We ran DFT (r2SCAN) on YCu9Sn2 [No. 127] and found that its ħω_p (intraband, unscreened) is 3.13 eV, its lowest unscreened intraband plasma energy over electric-field directions is 3.05 eV, its lowest plasmon energy ħω_pl is 14.11 eV, its plasmonic FOM (−Re ε/Im ε) at 633 nm is 0.32, its fraction of incident sunlight absorbed by an opaque specimen is 33 % and its T_vis of a 10 nm film is 18 %.
We ran DFT (r2SCAN) on Ni7Ge3 [No. 12] and found that its ħω_p (intraband, unscreened) is 3.83 eV, its lowest unscreened intraband plasma energy over electric-field directions is 2.98 eV, its lowest plasmon energy ħω_pl is 18.87 eV, its plasmonic FOM (−Re ε/Im ε) at 633 nm is 0.36, its fraction of incident sunlight absorbed by an opaque specimen is 39 % and its T_vis of a 10 nm film is 27 %.